Computed values

| formula | system | theory | mean bond length ⟨d(B–Br)⟩ [angstrom] | mean bond length ⟨d(B–S)⟩ [angstrom] | shortest intermolecular sulfur–boron contact distance [angstrom] | shortest intermolecular bromine–boron contact distance [angstrom] | shortest intermolecular bromine–sulfur contact distance [angstrom] |
|---|---|---|---|---|---|---|---|
| solid B3S3Br3 (SMILES BrB1SB(Br)SB(Br)S1) | molecular crystal, SG P21/c, 4 f.u./primitive cell | rev-vdW-DF2 | 1.931 | 1.805 | 3.60 | 3.63 | 3.70 |